Computed values

Formula & Case & Theory & Remark & Result \\
\hline
the reaction CH3CH2OH* → CH3CHOH* + H* on Ir(111) precovered with 2.9 CH2CHCH2 per nm² & 1.03 nm² cell & r2SCAN+rVV10//rev-vdW-DF2 & the same calculation in rev-vdW-DF2 missed its lab check on clean surfaces' barriers; any barrier to entering the layer is left out & E_TS relative to the gas-phase reactant 0.18 eV \\
aqueous cleavage of the Si-O bond of the silicon oxynitride cluster model Si(NH2)2(OH)-OSiH3 by HF with H3PO4 & 3 additional explicit water molecules, 1 M preassociated etchant, alternative associative pathway, not the lowest path found & LC-ωPBE-D3(BJ)/SMD//B3LYP-D4 & this method missed its lab check & effective activation Gibbs energy at 25 °C (maximum rise above the lowest preceding minimum, reactants included) 70.6 kJ/mol \\
OH-terminated m-HfO2(001) (7.6 bridging OH nm⁻²) & O atom (bonded to 2 H, and to Hf of the surface; donating 2 H bonds to O) of intact adsorbed H2O, coverage = 0.95/nm2 & HSE06 ΔSCF on r2SCAN+rVV10 geometries & not checked against measurements & O 1s XPS peak shift in binding energy, referenced to O with 2 bonded H neighbours in H2O vapour -0.93 eV \\
missing O atom near the interface of noncrystalline SiO2 with the β-Ga2O3(-201) surface & 1.2 Å into the β-Ga2O3 from interface 2, at a site bonded to 3 Ga + 1 Si, Fermi level at the VBM of β-Ga2O3, against O2 molecules & DFT-HSE06 & one site in one model; not converged with the cell's size; not checked against measurements & defect formation energy in charge state +2 -0.87 eV \\